DFT results

Q: What does DFT (LDA) give for Sb$_4$As$_2$Te$_3$S (Cm) (remark: doubtful: it includes the strain energy of another functional's geometry)?
A: The Sb$_2$AsS$_2$–Sb$_2$AsTe$_2$ mixing energy (C2/m endmembers as reference) is 16.85 meV atom⁻¹.

Task: estimate the hybrid DFT (HSE06) result for HfTiSi2 (C2).
Answer: bulk modulus B 159 GPa

Task: estimate the DFT (r2SCAN) result for neutral V$_{Zr}$ in AuZr$_2$C (P6$_3$/mmc) (cell size N$_{atoms}$ = 32).
Answer: DOS within ~0.4 eV of E$_F$ 0.657 states/eV per atom

Q: What does DFT (LDA) give for the (010) surface of GaInSc$_3$N$_5$ (Imm2) (slab thickness = 9.0 Å) (remark: doubtful: it includes the strain energy of another functional's geometry)?
A: The E$_{surf}$ is 1.30 J m-2.

Task: estimate the hybrid DFT (HSE06) result for the (110) surface of NiMoTiHf (F$\bar{4}$3m) (slab thickness = 4.4 Å).
Answer: DOS within ~0.2 eV of E$_F$ 0.590 states/eV per atom

Q: What does DFT (r2SCAN) give for the (100) surface of CuPd$_3$Fe (Cmcm) (slab thickness = 7.8 Å)?
A: The mean NN distance is 2.549 Å, the film thickness measured between the outermost atomic centers is 5.905 Å and the shortest interatomic distance is 2.509 Å.

Q: What does vdW-DF3-opt2 give for neutral V$_{Pt}$ (4-fold site) in Pt$_2$BaAs$_2$ (I4/mmm) (30-atom simulation cell, with respect to the elemental phases) (remark: doubtful: it includes the strain energy of another functional's geometry)?
A: The defect formation enthalpy ΔH$_f$ is 0.12 eV.

Q: What does WC give for the (11$\bar{2}$0) surface of AlRbPH (P6$_3$mc) (slab thickness = 4.0 Å)?
A: The electron affinity χ is 0.98 eV.

Task: estimate the optB88-vdW result for a neutral P vacancy (8-fold site) in CaRh4P3 (P4/mmm) (32-atom cell).
Answer: DOS within ~0.4 eV of E$_F$ 0.341 states/eV per atom

Task: estimate the BEEF-vdW result for neutral N$_{i}$ in Zn$_4$MgSr$_2$Si$_3$ (P$\bar{4}$m2) (30-atom simulation cell, with respect to the elemental phases) (remark: doubtful: it includes the strain energy of another functional's geometry).
Answer: defect formation enthalpy ΔH$_f$ 0.24 eV

Task: estimate the PET-MAD-S 1.6 (machine-learned potential) result for ZnCd$_4$S$_3$Se$_2$ (Cm) (remark: without LO-TO splitting).
Answer: top zone-centre optical mode 304 cm^-1

Task: estimate the MACE-MPA-0 (machine-learned potential) result for Mn$_{Sc}$ in BiRuSc$_2$ (P4/mmm) (substituted fraction x = 1/16).
Answer: substitutional energy 1.51 eV

Q: What does DFT (r2SCAN) give for the (100) surface of CoPt2Ni (I4/mmm) (7.5 Å film)?
A: The mean NN distance is 2.579 Å, the film thickness measured between the outermost atomic centers is 5.718 Å and the shortest interatomic distance is 2.568 Å.

Q: What does DFT (PBEsol) give for Cr$_{Fe}$ (next to 4 Fe, 2 Pd and 6 Pt) in PdPt$_4$Fe$_5$ (P2/m) (substituted fraction x = 1/20) (remark: doubtful)?
A: The DOS within ~0.4 eV of E$_F$ is 0.774 states/eV per atom, the spin polarization P close to the Fermi level is -37.93 %, the total spin magnetic moment of the cell is 58.1 μ_B and the largest local spin magnetic moment μ$_{spin}$ is 2.937 μ_B.

Task: estimate the optB86b-vdW result for RhNbTaTi (P4mm).
Answer: DOS within ~0.4 eV of E$_F$ 0.828 states/eV per atom

Q: What does PET-OMat-S (machine-learned potential) give for neutral H$_{i}$ in Ga$_6$PAs$_2$Sb$_3$ (P3m1) (36-atom simulation cell, with respect to the elemental phases)?
A: The defect formation enthalpy ΔH$_f$ is 1.05 eV.

Task: estimate the MACE-MPA-0 (machine-learned potential) result for the (010) surface of Pt$_2$TaSe$_3$Te$_3$ (Cm) (slab thickness = 7.7 Å).
Answer: E$_{surf}$ 0.44 J m-2

Q: What does DFT (r2SCAN) give for Zn$_2$Cu$_9$Ge (P4/mmm)?
A: The unit-cell parameter a is 3.705 Å and the unit cell dimension c is 10.54 Å.

Task: estimate the DFT (r2SCAN) result for GaCu$_4$Te$_5$ (Cm).
Answer: unit-cell parameter a 7.246 Å, b-axis lattice constant 4.183 Å and unit cell dimension c 17.25 Å

Q: What does DFT (PBEsol) give for PtCs$_2$IClBr$_2$ (Pm)?
A: The average volume per atom is 40.7 Å³ per atom.

Task: estimate the DFT (r2SCAN) result for Ga$_{Al}$ in L12 titanium trialuminide (substituted fraction x = 1/48).
Answer: unit-cell parameter a 3.955 Å, avg. dopant–NN distance (12 neighbors) 2.798 Å and atomic volume change ΔΩ/Ω$_0$ -0.062 %

Task: estimate the hybrid DFT (HSE06) result for a (10$\bar{1}$1) thin film of Ag$_2$Pt (approximately 11 Å thick, {511} in cubic notation, with gold replacing the outermost silver).
Answer: calculated bandgap energy 0.00 eV

Q: What does SG4 give for the (100) surface of IrHf$_2$ (I4/mmm) (slab thickness = 8.1 Å)?
A: The work function is 3.77 eV.

Task: estimate the PET-MAD-S 1.6 (machine-learned potential) result for SnPb$_2$MgSe$_4$ (C2/m) (remark: without LO-TO splitting).
Answer: top zone-centre optical mode 198 cm^-1